DFT results

| Crystal | Symmetry | Method | Remark | Result |
|---|---|---|---|---|
| Li₃CeY₂Se₆ | C2/m, no. 12 | r2SCAN meta-GGA | - | nearest neighbours (Li–Se) 2.79 Å; nearest neighbours (Y–Se) 2.87 Å; nearest neighbours (Ce–Se) 2.95 Å |
| IrZn13 | C2/m | r2SCAN meta-GGA | - | nearest neighbours (Zn–Zn) 2.48 Å; nearest neighbours (Ir–Zn) 2.54 Å |
| Sc₂PtGa | P4/mmm, no. 123 | r2SCAN meta-GGA | - | nearest neighbours (Sc–Pt) 2.84 Å; nearest neighbours (Sc–Ga) 2.90 Å |
| Ba₃Cu₂P₄ | C2/m, no. 12 | r2SCAN meta-GGA | - | nearest neighbours (Cu–P) 2.31 Å; nearest neighbours (Ba–Cu) 3.26 Å; nearest neighbours (Ba–P) 3.28 Å |
| Cu₁₄ZnGa | Amm2, no. 38 | r2SCAN meta-GGA | - | nearest neighbours (Cu–Cu) 2.52 Å; nearest neighbours (Cu–Ga) 2.54 Å; nearest neighbours (Cu–Zn) 2.54 Å |
| ThCu₄Si₃ | P4/mmm, no. 123 | r2SCAN meta-GGA | - | nearest neighbours (Si–Si) 2.39 Å; nearest neighbours (Cu–Si) 2.40 Å; nearest neighbours (Th–Si) 3.11 Å |
| RuRh₅Pt₂ | I4/mmm, no. 139 | r2SCAN meta-GGA | - | nearest neighbours (Rh–Rh) 2.66 Å; nearest neighbours (Ru–Rh) 2.66 Å; nearest neighbours (Pt–Pt) 2.70 Å |
| NaAlO2 | P41212 | r2SCAN meta-GGA | - | nearest neighbours (Al–O) 1.76 Å; nearest neighbours (Na–O) 2.29 Å |
| La₂Pd₃AuGa₄ | P-4m2, no. 115 | r2SCAN meta-GGA | - | nearest neighbours (Pd–Ga) 2.48 Å; nearest neighbours (Au–Ga) 2.58 Å; nearest neighbours (La–Ga) 3.35 Å |
| Ba₄CaCu₂O₆(CO₃) | Amm2, no. 38 | r2SCAN+U | Its Cu is formally divalent, but has no moment here. Opposed spins weren't tried, and may lie lower and have a far wider gap, so this state and its values may be false | nearest neighbours (C–O) 1.29 Å; nearest neighbours (Cu–O) 1.81 Å; nearest neighbours (Ca–O) 2.20 Å; nearest neighbours (Ba–O) 2.77 Å |
| Pt₄In | I4/m, no. 87 | r2SCAN meta-GGA | - | nearest neighbours (Pt–Pt) 2.77 Å; nearest neighbours (Pt–In) 2.82 Å |
| YbCoGe₂ | Cmcm, no. 63 | r2SCAN meta-GGA | - | nearest neighbours (Co–Ge) 2.25 Å; nearest neighbours (Yb–Ge) 3.09 Å |
| KSn₂I₅ | I4/mcm, no. 140 | r2SCAN+rVV10 | - | nearest neighbours (Sn–I) 2.99 Å; nearest neighbours (K–I) 3.74 Å |
| La₂Zn₃Ge | Fmmm, no. 69 | r2SCAN meta-GGA | - | nearest neighbours (Zn–Zn) 2.54 Å; nearest neighbours (Zn–Ge) 2.57 Å; nearest neighbours (La–Zn) 3.24 Å; nearest neighbours (La–Ge) 3.27 Å |
| Nb6RuZn | Pm-3 | r2SCAN meta-GGA | - | nearest neighbours (Nb–Nb) 2.52 Å; nearest neighbours (Nb–Ru) 2.86 Å; nearest neighbours (Nb–Zn) 2.88 Å |
| bismuth zinc titanate (Bi₂ZnTiO₆) | P4mm, no. 99 | r2SCAN+rVV10 | - | nearest neighbours (Ti–O) 1.70 Å; nearest neighbours (Zn–O) 1.93 Å; nearest neighbours (Bi–O) 2.22 Å |